At the PBEsol on rescaled r2SCAN geometries level, interstitial O in MoP (P-6m2) (most stable site, O next to 3 Mo and 6 P, O taken from H2O with release of H2) (remark: not checked against measurements) shows a solution energy without ZPE correction of 2.95 eV and a dissolution energy with r2SCAN zero-point correction of 2.74 eV.
At the optB86b-vdW on r2SCAN geometries level, In on Mo's site in Mo3Si (Pm-3n) (remark: not checked against measurements) shows an In impurity formation energy, referenced to bulk In and bulk Mo of 3.28 eV.
According to RPBE on r2SCAN geometries, Sb_Si in IrSi (iridium monosilicide) (Pnma) (remark: not checked against measurements) has a Sb impurity formation energy, referenced to bulk Sb and bulk Si of 1.44 eV.
At the PBEsol on r2SCAN geometries level, K on Zr's site in Zr (P63/mmc) (remark: not checked against measurements) shows a heat of solution of K from bulk potassium of 3.24 eV.
At the DFT (r2SCAN) level, interstitial Si in Ta4N3 (I4/mmm) (vacancy-ordered rock-salt structure) (remark: not checked against measurements; the ideal crystal is unstable in this method) shows a heat of solution of Si from bulk silicon of 3.91 eV.
At the PBEsol on r2SCAN geometries level, Rh_Ta in Ta5N6 (P63/mcm) (most favorable crystallographically distinct site) (remark: not checked against measurements) shows a Rh impurity formation energy, referenced to bulk Rh and bulk Ta of 3.68 eV.
At the DFT (r2SCAN) level, Fe_Au in AuAl2 (gold dialuminide) (Fm-3m) (Δμ_i ≤ 0 and vacancy E_f ≥ 0 as the only bounds on the rich limits, no limits from other compounds) (remark: not checked against measurements) shows a solution energy of Fe under Au-rich conditions, relative to bulk Fe of 1.51 eV and a solution energy of Fe under Al-rich conditions, relative to bulk Fe of 0.06 eV.
At the DFT (r2SCAN) level, Fe_C in Ta2AlC (P63/mmc) (remark: not checked against measurements) shows a Fe impurity formation energy, referenced to bulk Fe and diamond of 6.02 eV.
At the DD-PBE0 on r2SCAN geometries level, Sn interstitial in a-La2O3 (defect charge +2, E_F at mid-gap, mean over cells (lowest-energy site in each)) (remark: not checked against measurements; a learned potential made the glass; the glass settled further in some cells; this method may prefer other sites) shows an incorporation energy relative to an isolated Sn atom of -3.94 eV.
At the PBEsol on rescaled r2SCAN geometries level, B bound to the Al vacancy in Ni2Al3 (P-3m1) (lowest-energy Al site, B coordinated by 6 Ni and 6 Al, vacancy formation energy included, B from B2H6 releasing H2, Al referenced to the pure element) (remark: not checked against measurements) shows a solution energy without ZPE correction of 2.01 eV and a dissolution energy with r2SCAN zero-point correction of 1.62 eV.
At the DFT (r2SCAN) level, Zn_C in MoC (molybdenum monocarbide) (P-6m2) (remark: not checked against measurements) shows a Zn impurity formation energy, referenced to bulk Zn and diamond of 5.81 eV.
At the PBEsol on rescaled r2SCAN geometries level, B trapped at a vacancy of Al in Mo3Al (Pm-3n) (B next to 12 Mo, including the vacancy's formation, B taken from α-rhombohedral B, removed Al referred to the pure element) (remark: not checked against measurements) shows a solution energy without ZPE correction of 1.68 eV.